Computed values

compound & case & method & remark & oxygen K-edge photoabsorption cross section at peak 1 of 3 [Mb] & O K-edge XANES peak height (absolute cross section, 2nd of 3 peaks) [Mb] & O K-edge XANES intensity at the top of peak 3 of 3 (as a cross section) [Mb] \\
\hline
low-density a-InGaZnO$_4$ (ρ = 5.53 g/cm³) & O atom (neighbours Ga at 1.86 Å (which has 4 O), Zn at 1.94 Å (4 O), Zn at 2.06 Å (4 O), Zn at 2.09 Å (5 O); 2.32 Å from the defect) at an O vacancy (charge +2; the missing O was bonded to 1 In and 3 Zn; nearest metals Zn at 2.1 Å, In at 2.2 Å, Zn at 2.7 Å, Zn at 2.8 Å and Ga at 3.3 Å), 1 eV broadening, energy scale calibrated to ZnO's measured peak & r2SCAN with half a core hole & not checked against measurements; a learned potential made the glass & 1.12 & 0.94 & 0.66 \\